formula  system  functional  remark  ¹⁷O quadrupole coupling constant (C_Q) [MHz]
amorphous InGaZnO4 of low density (4.75 g/cm³)  O atom (bonded to 1 In, 1 Ga and 1 Zn; 3.74 Å from the defect) at interstitial H (charge -1; as a hydroxyl; nearest metals Zn at 2.4 Å, Zn at 2.4 Å, Zn at 2.5 Å, Zn at 2.5 Å and Ga at 2.6 Å)  HSE06 on r²SCAN geometries  such values missed their lab check; a learned potential made the glass; it may ionize in a larger cell; metals trap two of the electrons, and in HSE06 such forms are almost never as stable as charge +1  5.50